According to HSE06, LuBN2 in R-3c has a computed smallest direct gap of 3.72 eV and a computed band-gap energy (incl. SOC) of 3.69 eV.

At the r2SCAN level, Sr9In3O2 in P-3m1 shows a formation energy from the elements of -1.11 eV/atom.

At the r²SCAN+rVV10 level, P4/mbm KAlF4(001) on Cmcm NaAlF4(010) shows an ideal work of separation of 0.375 J m⁻², a minimum atom–atom distance between film and substrate of 2.33 Å and an interface dipole of -1.38 eV.

According to r²SCAN+rVV10 with HSE06 band edges, cubic strontium chloride (110) on tetragonal hafnium oxide (100), fit 2 has a valence-band offset (SrCl2 minus HfO2) of -0.413 eV and a conduction-band offset (SrCl2 minus HfO2) of -0.0706 eV.

At the r²SCAN+rVV10 with HSE06 band edges level, cubic zinc telluride (110) on cubic barium zirconate (110) shows a valence-band offset (ZnTe minus BaZrO3) of 3.19 eV and a conduction-band offset (ZnTe minus BaZrO3) of 0.549 eV.

At the r²SCAN+rVV10 with HSE06 band edges level, hexagonal zinc (0001) deposited on cubic zinc selenide (110) (remark: this method failed a lab check: a barrier's change between two metals on one substrate) shows an n-type SBH of 0.927 eV and a p-type SBH of 1.41 eV. In the lab, Zn on ZnSe shows a Schottky barrier for electrons of 0.85 eV ((001) face, laterally homogeneous contact).

At the r2SCAN level, Ba3TiO5 in I4/mcm shows a total magnetic moment per atom of 0.00 Bohr magnetons per atom.

At the r²SCAN+rVV10 with HSE06 band edges level, cubic yttrium dihydride (110) deposited on hexagonal gallium nitride (11-20), fit 3 (remark: this method failed a lab check: a barrier's change between two metals on one substrate) shows an n-type SBH of 0.754 eV and a p-type SBH of 2.45 eV.